Computed values

Q: What does binary-encounter-Bethe (BEB) theory on G0W0 levels//ωB97X-D3(BJ) give for gaseous TaH2Cl (name: chlorodihydridotantalum) (remark: not checked against measurements)?
A: The maximum total electron-impact ionization cross section is 10.1 Å² and the electron energy at the ionization cross section maximum is 62 eV.

Q: What does r²SCAN give for a Ga atom (bonded to 4 O; to 5 O without the defect; 3.33 Å from the defect) at interstitial H (charge -1; as a hydroxyl; nearest metals Zn at 2.5 Å, Zn at 2.6 Å, Zn at 2.7 Å, Zn at 2.8 Å and Zn at 2.9 Å) in amorphous gallium zinc oxide with an atomic Ga:Zn ratio of 1:5 (remark: such values missed their lab check; a learned potential made the glass; metals trap two of the electrons, and in HSE06 such forms are almost never as stable as charge +1; includes a lasting rearrangement of the glass)?
A: The ⁷¹Ga NMR quadrupolar coupling parameter C_Q is 19.5 MHz and the quadrupolar asymmetry parameter η_Q is 0.40.

Task: estimate the r2SCAN+rVV10 result for the reaction Si-CH3 + H2S → Si-SH + CH4 of one molecule with one Si-CH3 bond in methylated silica glass (SiCOH) with equal numbers of methyl groups and Si atoms (simulation cell Si22C22O33H66) (before reaction, with the molecule adjacent to one 1.84 Å bond selected for low transition-state energy, the Si under attack bound to 3 O and 1 C, the leaving C to 3 H and 1 Si at 111°, 111° and 112° from the bond) (remark: the glass is a bond-switching model).
Answer: distance of the departing carbon atom from the attacked silicon atom 1.84 Å, r(Si_attacked–S_molecule) 4.06 Å, distance between the attacking molecule's sulfur and the transferring hydrogen 1.35 Å and C···H distance (leaving atom to transferred atom) 3.34 Å

Q: What does r2SCAN on HSE06 geometries give for Cr on Al's site in wurtzite AlN [P63mc] (charge -2, spin 5/2, about C3v symmetry, nucleus: Al with 4 N at 1.81 to 1.92 Å, 3.09 Å from the atom with the most spin, mean of 6 alike) (remark: the isotropic part lacks core polarization)?
A: The isotropic ²⁷Al HFCC is 2.17 MHz and the axial part b of the aluminum-27 hyperfine interaction (A∥ = A_iso + 2b) is 0.55 MHz.

Q: What does HSE06 ΔSCF on r2SCAN geometries give for an In atom (with a share of the trapped electrons; neighbours O at 2.13, 2.14 and 2.24 Å; nearest metal In at 2.78 Å; 1.3 Å from the defect) at an O vacancy with one H 2.3 Å away (charge -1; as H on metal; the missing O was bonded to 3 In; the metals nearest to the vacant site are In at 1.3 Å, In at 2.0 Å, In at 2.5 Å, In at 3.7 Å and In at 3.8 Å) in amorphous indium gallium oxide with an atomic In:Ga ratio of 3:1 (remark: not checked against measurements; a learned potential made the glass; the structure isn't a minimum in HSE06; it may ionize in a larger cell; metals trap two of the electrons, and in HSE06 such forms are almost never as stable as charge +1; without the cell's charged background, about 0.2 eV higher per unit of positive charge)?
A: The XPS chemical shift ΔE_b of the In 3d level relative to its mean in the defect-free film is -0.30 eV.

Q: What does r2SCAN on r2SCAN+rVV10 geometries give for an isolated Al2O3(001) slab of 6 cation layers built from the θ phase (C2/m) (indexed on a 11.8 × 2.9 × 5.6 Å cell, 2×1 supercell, 1 × (3 O replaced by 2 N) on each face per 34 Å² cell) (remark: not checked against measurements)?
A: The ΔE_rxn for the bare film reacting with NH3 to release H2O, per 3 O exchanged for 2 N (negative = exothermic) is 5.540 eV.

Task: estimate the r2SCAN+rVV10 result for O-deficient orthorhombic Pca2_1 HfO2 with uncompensated vacancies on 3.12% of the O sites ((111) thin film, ε_biaxial = +2%, Hf32O62 supercell, coherent switching via Pbcm with oxygen passing through the cation layers).
Answer: average relative displacement of anions and cations on polarization reversal 0.744 Å and average effective charge carried by an anion during switching -2.05 e

Task: estimate the r²SCAN result for the Hf–H complex (Hf(Al)–H(i)) in rhombohedral lanthanum aluminium oxide (charge +1, C1 symmetry, atom: the defect's H, with 1 O, 1 Hf and 2 La as neighbours) (remark: may depend on the cell's size and k-points).
Answer: largest eigenvalue of the on-site force-constant matrix (all other atoms held fixed) 4.58 eV/Å², second-largest eigenvalue of the single-atom Hessian (all other atoms frozen) 3.96 eV/Å², lowest eigenvalue of the single-atom Hessian (all other atoms frozen) 2.28 eV/Å² and harmonic zero-point energy difference (H minus D) 52 meV

Q: What does HSE06 on r2SCAN geometries give for an O atom (bonded to 3 In; to 4 In without the defect; 2.80 Å from the defect) at an O vacancy (charge +2; the missing O was bonded to 2 In and 1 Ga; nearest metals In at 2.0 Å, In at 2.3 Å, Ga at 2.5 Å, In at 3.1 Å and In at 3.4 Å) in amorphous In-Ga-Zn oxide (In:Ga:Zn = 2:1:1) (remark: such values missed their lab check; a learned potential made the glass; includes a lasting rearrangement of the glass)?
A: The ¹⁷O C_Q is 4.25 MHz.

Q: What does DD-PBE0 on HSE06 geometries give for the Mn–F complex (Mn(Ga)–F(i)) in wurtzite gallium mononitride (charge 0, spin 3/2, about Cs symmetry, nucleus: Ga with 4 N at 1.94 to 1.98 Å, 3.22 Å from the atom with the most spin, mean of 2 alike) (remark: the isotropic part lacks core polarization)?
A: The Fermi contact term for ⁶⁹Ga is 19.3 MHz and the anisotropic part (A∥ − a_iso)/2 of the ⁶⁹Ga hyperfine interaction is 1.22 MHz.

Q: What does HISS give for a regular Al-O bond near the interface of Al2O3 on As-terminated In0.5Ga0.5As(001) (1.0 Å into the amorphous Al2O3 from interface 1, the upper As-terminated (001) face of In0.5Ga0.5As against Al2O3, total charge 0, reaction: Al-O + NH3 → Al-NH2 + H-O) (remark: one path at one site in one model; the bonds that change differ from those named; an end point may not be fully relaxed; not checked against measurements)?
A: The E_TS − E_IS is 3.00 eV.

Task: estimate the r²SCAN result for InGaZnO4 (space group R3m) with 6.25% Sc substitution on the Ga sublattice (7.7×10²⁰ cm⁻³) (host crystal with unmixed Ga and Zn layers at its undoped r2SCAN lattice constants, regularly spaced neutral dopants, without spin-orbit effects) (remark: not checked against measurements).
Answer: VBM shift upon doping, with host-core alignment 0.001 eV, spectral weight retained by the valence band edge 99 %, Sc contribution to the valence band maximum 0.1 %, doping-induced conduction band edge shift (aligned at the host cores) 0.078 eV, conduction-band-edge spectral weight after doping 98 % and scandium character of the conduction band edge 0.5 %

Task: estimate the PBEsol ΔSCF on r2SCAN+rVV10 geometries result for a C atom (in a molecule with no bond to the surface; bonded to 3 H and C; one of 2 alike) of intact adsorbed HNEt2 on hydroxylated α-cristobalite SiO2(101) (single silanols, 4.9 OH/nm²) (at a coverage of 0.61/nm²) (remark: not checked against measurements; at best metastable, as a reacted form is lower).
Answer: core-level C 1s binding-energy shift (relative to C bonded to 3 H and C in gaseous HNEt2) -0.09 eV

Task: estimate the ωB97M-V/SMD//B3LYP-D4 result for the H2O2-driven aqueous oxidation of the Si-C bond of the cluster Si(OH)2F-CH2SiH3, modelling SiC or SiCO (reactants plus 3 explicit H2O, etchant conc. 1 M, multistep oxidative route) (remark: this method missed its lab check; probably too high, as this functional overestimates saddles with a long O-O bond).
Answer: electronic energy of the second transition state relative to the separated reactants, C-O forms, Si-C breaks, O-O breaks and H transfer 84.4 kJ mol⁻¹

Q: What does r²SCAN give for interfacial Mn in the Mo(110)/N-TaN(0001) coincidence interface (N-terminated TaN, WC structure type) (1 solute per 1.05 nm², 15:14 surface unit cell match, twist angle 0.4°, TaN strain 1.4% and -0.7%) (remark: not checked against measurements; an idealized interface, with no sites tried inside the TaN; the fracture surfaces are metastable)?
A: The surface segregation energy E_seg^surf relative to substitution in bulk Mo, solute on the Mo fracture surface (negative if bound) is -0.99 eV.

Task: estimate the rev-vdW-DF2 result for the band of the scissor of CH2 bonded to C and Ga (2 modes per cell) at the reacting site after the step O-H* + GaEt3 → O-GaEt2* + C2H6 on (-111) facet of monoclinic HfO2 hydroxylated to 2.3 terminal and 2.3 bridging OH sites per nm² (1.3 nm² per periodic cell) (remark: such values missed their lab check in r2SCAN+rVV10; the product may have lower forms).
Answer: ω_harm (intensity-weighted mean) 1397 cm-1

Task: estimate the r²SCAN result for an O atom (bonded to 3 In; to 4 In without the defect; 3.51 Å from the defect) at an O vacancy with one H 2.7 Å away (charge -1; as H on metal; the missing O was bonded to 2 In and 1 Ga; the metals nearest to the vacant site are In at 1.5 Å, Ga at 1.7 Å, In at 2.9 Å, Zn at 3.2 Å and In at 3.3 Å) in a-InGaZnO (In:Ga:Zn = 3:1:1) (remark: such values missed their lab check; a learned potential made the glass; metals trap two of the electrons, and in HSE06 such forms are almost never as stable as charge +1; includes a lasting rearrangement of the glass).
Answer: ¹⁷O C_Q 3.81 MHz and quadrupolar asymmetry parameter η_Q 0.42

Q: What does rev-vdW-DF2 give for a bilayer of GaSe-type Ga2SSe (Se-Ga-Ga-S from the bottom) on PtSe2 sliding from AbC AbbA to AbC BccB stacking (site order bottom to top, uppercase = anion, coherently strained layers) (remark: not checked against measurements)?
A: The lattice parameter is 3.702 Å, the change in the potential step ΔV = V(vacuum above) − V(vacuum below) is -87.8 mV and the magnitude of ΔP_2D/2 on switching (out-of-plane dipole per unit area) is 0.389 pC/m.

Task: estimate the HSE result for a substitutional Sc impurity at the Zr site (Sc(Zr)) in monoclinic zirconium(IV) oxide [P21/c] (charge +1, spin 1, about C1 symmetry, nucleus: Sc with 7 O at 2.10 to 2.22 Å, part of the defect, 2.16 Å from the atom with the most spin) (remark: transition-metal guests' couplings missed their lab check; a lower, rearranged state exists).
Answer: ⁴⁵Sc HFC principal component A_ii (smallest by absolute value) -10.8 MHz, intermediate-magnitude principal value of the ⁴⁵Sc hyperfine tensor -12.1 MHz, largest-magnitude principal value of the ⁴⁵Sc hyperfine tensor -12.8 MHz and core-polarization contribution to the ⁴⁵Sc isotropic hyperfine coupling constant 1.14 MHz

Task: estimate the HSE result for the F–vacancy complex (F(O)–V(Hf)) in hafnon (hafnium(IV) silicate) (charge 0, spin 1/2, about C1 symmetry, nucleus: O with 1 Si at 1.69 Å and 1 Hf at 2.39 Å, with the most spin) (remark: this charge is never the stable one).
Answer: p contribution to the site's PAW-sphere spin magnetisation 0.703 electrons

Q: What does PBE0-D3(BJ)/SMD//B3LYP-D4 give for the aqueous cleavage of the Si-O bond of Si-OH at a corner of the cage Si4O6, whose other corners bear H (a cluster model of SiO2) by HF (3 further explicit waters, etchant at 1 mol/L, associative path) (remark: this method missed its lab check)?
A: The free energy of activation ΔG_act (25 °C, max. rise from reactants or any prior minimum) is 45.7 kJ mol⁻¹ and the common logarithm of the transition-state theory (TST) rate per bond per second in 1 molar etchant at 25 °C is 4.8.

Task: estimate the r2SCAN with HSE06 band edges result for interstitial P (P(i)) in ordered Mg0.25Zn0.75Se [P-43m] (ordered alloy, chemical potentials referenced to the elemental phases) (remark: a lower state may be missing; not checked against measurements).
Answer: E_form (E_F at midgap) 2.96 eV and equilibrium charge state for a mid-gap Fermi level 1 e

Task: estimate the PBEsol on r2SCAN geometries result for the recoil ejection of GeF from the surface of initially bare Ge(100), with buckled dimers (p(2×2)), then modified (added F: 1.6 per nm²) (kick along the outward normal to the group GeF as a whole, which has 3 Ge-Ge bonds to the surface and whose Ge lies 1.68 Å below the highest atom, 1.28 nm² cell at 0 K) (remark: the same calculation in r2SCAN missed its lab check on differences between elements' cohesive energies).
Answer: energy cost of removing a neutral GeF group with both fragment and surface held rigid 4.42 eV

Task: estimate the r2SCAN-D4//ωB97X-D3(BJ) result for an intermediate of the gas-phase ligand exchange Co(acac)2 + AlH(CH3)2 → CoH(acac) + Al(acac)(CH3)2 (quartet, with both the old and the new bonds; acac: acetylacetonate) (remark: not checked against measurements).
Answer: enthalpy relative to the separated reactants at 298 K -138.0 kJ mol⁻¹